Q: What does PBEsol give for Sr2CaBN3 (P4/mmm, No. 123)?
A: The electron effective mass is 0.29 m_e.

Q: What does GLLB-SC give for AlGaS2Se (Cmc2_1, No. 36) ((010)-plane biaxial strain: -0.8%)?
A: The electron effective mass is 0.43 m_e.

Q: What does LDA give for CaPdO3 (P6_3/mmc, No. 194) (P = 4 GPa)?
A: The electron effective mass is 0.83 m_e.

Q: What does SCAN+rVV10 give for MgCd3S3Se (Fmmm, No. 69)?
A: The electron effective mass is 0.21 m_e.

Q: What does r2SCAN+SOC give for Ag2HgBr2I2 (P1, No. 1)?
A: The electron effective mass is 0.28 m_e.

Q: What does LDA give for Ge2TiSiO8 (Pmmm, No. 47)?
A: The electron effective mass is 0.87 m_e.

Task: estimate the rev-vdW-DF2 result for MgSn5O6 (P4mm, No. 99) (P = 1.5 GPa).
Answer: electron effective mass 0.34 m_e

Q: What does HSE03 give for LiAuAl2Se4 (I-42m, No. 121)?
A: The electron effective mass is 0.21 m_e.

Task: estimate the HSE06 result for BaSr2MgTe4 (P2/m, No. 10) (remark: doubtful).
Answer: electron effective mass 0.19 m_e

Task: estimate the rVV10 result for CSe2 (P4_2/mnm, No. 136) (remark: doubtful).
Answer: electron effective mass 0.82 m_e

Q: What does r²SCAN give for Sr4Hf3O10 (I4/mmm)?
A: The electron effective mass is 0.51 m_e.

Q: What does LAK give for In3Y4BN8 (P3m1)?
A: The electron effective mass is 0.14 m_e.

Task: estimate the PBEsol result for Ba2Ag2S2Se (C2/m, No. 12) (remark: doubtful).
Answer: electron effective mass 0.26 m_e

Task: estimate the SCAN result for BaBiSbB2O7 (R3, No. 146).
Answer: electron effective mass 0.62 m_e

Task: estimate the r²SCAN result for PbBi2ZrO6 (R3).
Answer: electron effective mass 0.84 m_e

Q: What does r2SCAN+D3(BJ) give for 14H-SiC (P3m1, No. 156)?
A: The electron effective mass is 0.46 m_e.
In experiments on SiC (alpha, wurtzite, P63mc), the electron mass is 0.6 m_e (300 K).

Q: What does PBEsol give for Sr3V2O8 (C2, No. 5) ((001)-plane biaxial strain: -0.8%) (remark: doubtful)?
A: The electron effective mass is 2.03 m_e.

Q: What does LAK give for Tl4MnPbF12 (R-3m, No. 166) (P = 6 GPa)?
A: The electron effective mass is 3.25 m_e.

Q: What does r2SCAN+rVV10 give for PbSe3 (P21/m)?
A: The electron effective mass is 0.23 m_e.

Q: What does LAK give for SrLa2RuO6 (R-3, No. 148) (remark: doubtful)?
A: The electron effective mass is 2.77 m_e.

Q: What does r²SCAN give for K3Na2Br5 (I4/mmm, No. 139) (in the K3In2Br5 lattice)?
A: The electron effective mass is 0.40 m_e.

Task: estimate the mBJ result for BaSrBi4O12 (C2/m, No. 12) (+1.6% (001) biaxial strain, out-of-plane dimension fixed).
Answer: electron effective mass 0.65 m_e

Q: What does rVV10 give for C8H5ClN4 (P-1, No. 2) (remark: doubtful: the cell isn't fully relaxed)?
A: The electron effective mass is 1.87 m_e.

Q: What does r²SCAN give for BeCdHgSe3 (P3m1, No. 156) (+1% (0001) biaxial strain, out-of-plane dimension fixed)?
A: The electron effective mass is 0.08 m_e.